DFT results

Q: What does r2SCAN+rVV10 give for benzoic acid adsorbed on amorphous SiO<sub>2</sub> with 4.1×10¹⁴ OH/cm² (slab cell with a surface area of 1.45 nm²) (remark: one patch of a glass that a learned potential made; the slab has a lower form)?
A: The change in the surface-normal dipole moment per cell on adsorption, positive if its positive end is on the vacuum side is -0.12 e Å, the ZPE correction to E<sub>ads</sub> is 0.08 eV and the entropy of adsorption in the harmonic approximation at 250 °C and 1 bar is -213 J/(mol K).

Task: estimate the r2SCAN+rVV10 result for butylamine adsorbed on amorphous Al2O3 with 7.2 OH per nm² (1.11 nm² cell) (remark: one patch of a glass that a learned potential made; the slab has a lower form).
Answer: change in the surface-normal dipole moment per cell on adsorption, positive if its positive end is on the vacuum side 0.45 e Å, ZPE correction to E<sub>ads</sub> 0.10 eV and entropy of adsorption in the harmonic approximation at 250 °C and 1 bar -193 J/(mol K)

Q: What does r2SCAN+rVV10 give for 1-hexyne adsorbed on clean TiN(100) (slab cell with a surface area of 1.16 nm²)?
A: The change in the surface-normal dipole moment per cell on adsorption, positive if its positive end is on the vacuum side is -0.34 e Å, the adsorption-induced work function change is 0.51 eV, the ZPE correction to E<sub>ads</sub> is -0.01 eV and the entropy of adsorption in the harmonic approximation at 250 °C and 1 bar is -206 J/(mol K).

Task: estimate the r2SCAN+rVV10 result for H2O adsorbed on a full inhibitor layer of ethanol (bound by EtOH → C2H5O* + ½ H2; 5.7 per nm²) on clean (0001) surface of ruthenium (slab cell with a surface area of 1.57 nm²) (remark: includes a rearrangement of the surface).
Answer: change in the surface-normal dipole moment per cell on adsorption, positive if its positive end is on the vacuum side -0.06 e Å, adsorption-induced work function change 0.06 eV, ZPE correction to E<sub>ads</sub> 0.04 eV and entropy of adsorption in the harmonic approximation at 250 °C and 1 bar -160 J/(mol K)